{"formula": "Cr2Se3", "sg": "P-31c", "case": "absolute temperature 300 K", "xc": "r2SCAN", "frequency below which heat is carried in 100 nm grains (50%) [cm-1]": 65, "frequency below which heat is carried in 100 nm grains (90%) [cm-1]": 126}